First-principles data

r2SCAN meta-GGA predicts that a neutral Mn-on-Ge antisite (site 1 of 3) in La2Cu3MnGe4 (space group P-4m2) (30-atom cell) has an electronic DOS in a window of about ±0.4 eV centered on the Fermi energy of 0.326 states/eV per atom, a spin polarization ratio near the Fermi energy of 10.98 %, a net magnetic moment of the simulation cell (spin only) of 17.05 Bohr magnetons and a highest spin magnetic moment among all atomic sites of 4.134 Bohr magnetons.